Computed values

When Ta₃WC₄ (C2/c) is calculated with PET-MAD-S 1.6 (machine-learned potential), the transverse wave speed cT in a polycrystalline solid is 3.216 km/s and the Debye temperature (elastic) is 480.4 K.
We ran PBEsol on Li₂HSCl (Imma) and found that its transverse wave speed cT in a polycrystalline solid is 1.740 km/s and its Debye temperature (elastic) is 220.2 K.
When Ga2AlN3 (I-4m2) is calculated with LDA, the transverse wave speed cT in a polycrystalline solid is 4.655 km/s and the Debye temperature (elastic) is 695.4 K.
We ran PBEsol on Ga₅AlAs₅P (P3m1) and found that its transverse wave speed cT in a polycrystalline solid is 2.984 km/s and its Debye temperature (elastic) is 350.7 K.
We ran MACE-MPA-0+D3(BJ) (machine-learned potential) on CsRbMnHgF6 (P42/mmc) and found that its transverse wave speed cT in a polycrystalline solid is 2.171 km/s and its Debye temperature (elastic) is 277.1 K.
Measurements on CdTe (F-43m) find a transverse speed of sound of 1.7 km/s (zincblende, 300 K) and a Debye temperature of 160 K (calorimetric, limit T to 0 K). We ran LDA on zinc blende CdTe and found that its transverse wave speed cT in a polycrystalline solid is 1.516 km/s and its Debye temperature (elastic) is 158.3 K.
As measured, AlAs (F-43m) has a Debye temperature of 416 K (single crystal). When wurtzite AlAs (P6₃mc) is calculated with PBE, the transverse wave speed cT in a polycrystalline solid is 3.272 km/s and the Debye temperature (elastic) is 377.6 K.
When Al2NP (Pmc21) is calculated with r2SCAN, the transverse wave speed cT in a polycrystalline solid is 5.148 km/s and the Debye temperature (elastic) is 695.8 K.
When Si (Fd-3m) is measured, the transverse speed of sound is 5.34 km/s. When Si (cubic, Fd-3m) is measured, the Debye temperature is 645 K (single crystal). We ran PBE on open-framework Si (Si24) and found that its transverse wave speed cT in a polycrystalline solid is 4.738 km/s and its Debye temperature (elastic) is 558.7 K.
When Mg₃Cd₂ZnSe₆ (P1) (P1 configuration, 60% heteroatomic pairs) is calculated with SevenNet-0+D3(BJ) (machine-learned potential), the transverse wave speed cT in a polycrystalline solid is 1.846 km/s and the Debye temperature (elastic) is 208.3 K.
Measurements on GaAs (F-43m) find a transverse speed of sound of 3.35 km/s (300 K) and a Debye temperature of 363 K (single crystal, 300 K, calorimetric). We ran GFN1-xTB (tight binding) on wurtzite GaAs (P63mc) and found that its transverse wave speed cT in a polycrystalline solid is 2.456 km/s and its Debye temperature (elastic) is 281.9 K.
We ran PBE+U+D3 on CsAgO (Cmcm) and found that its transverse wave speed cT in a polycrystalline solid is 1.046 km/s and its Debye temperature (elastic) is 112.6 K.
In experiments on InN (P63mc), the Debye temperature is 660 K (calorimetric, fit over narrow temperature range, heat capacity Debye fit). When zinc blende InN is calculated with PET-OMAD-S+D3(BJ) (machine-learned potential), the transverse wave speed cT in a polycrystalline solid is 2.695 km/s and the Debye temperature (elastic) is 363.1 K.
When Sb₂Ga₂PAs₃ (Pm) is calculated with PBEsol, the transverse wave speed cT in a polycrystalline solid is 1.883 km/s and the Debye temperature (elastic) is 211.9 K.
When CaMgAsBr (Pmm2) is calculated with PBEsol, the transverse wave speed cT in a polycrystalline solid is 1.276 km/s and the Debye temperature (elastic) is 136.0 K.
When Mg₂CdCaS₄ (Cm) is calculated with PBEsol, the transverse wave speed cT in a polycrystalline solid is 2.037 km/s and the Debye temperature (elastic) is 235.0 K.
We ran PBEsol on VW₃ (Cmmm) and found that its transverse wave speed cT in a polycrystalline solid is 2.772 km/s and its Debye temperature (elastic) is 373.9 K.
We ran PBE on SbNiO₃ (R3) and found that its transverse wave speed cT in a polycrystalline solid is 2.938 km/s and its Debye temperature (elastic) is 428.7 K.
We ran r2SCAN on GeSi₇ (Pm) and found that its transverse wave speed cT in a polycrystalline solid is 4.939 km/s and its Debye temperature (elastic) is 594.6 K.
When HfSi (Cmmm) (at the lattice parameters of TiSi) is calculated with PBE, the transverse wave speed cT in a polycrystalline solid is 2.809 km/s and the Debye temperature (elastic) is 383.7 K.
When HfZrTiN₃ (P-3m1) (P-3m1 configuration, 33% heteroatomic pairs) is calculated with MACE-MPA-0 (machine-learned potential), the transverse wave speed cT in a polycrystalline solid is 3.904 km/s and the Debye temperature (elastic) is 579.0 K.
We ran PBEsol on Sc2AlGaN4 (Pmmm) and found that its transverse wave speed cT in a polycrystalline solid is 5.609 km/s and its Debye temperature (elastic) is 851.2 K.
We ran PBE on VTiSi₂ (Pmmm) and found that its transverse wave speed cT in a polycrystalline solid is 3.466 km/s and its Debye temperature (elastic) is 482.4 K.
We ran PBEsol on Al6PAs5 (P3m1) and found that its transverse wave speed cT in a polycrystalline solid is 3.407 km/s and its Debye temperature (elastic) is 399.8 K.